DFT results

Calculations on CdHgZnSe3 (space group P3m1) with DFT (PBEsol) yield a bulk modulus of 54 GPa. With DFT-LDA, we obtain for Zn<sub>2</sub>Ga<sub>3</sub>AlO<sub>8</sub> (space group R-3m, no. 166) (+1.8% shear strain between [1-100] and [0001]) (remark: doubtful) a hole mass (harmonic mean over directions) of 1.958 m_e.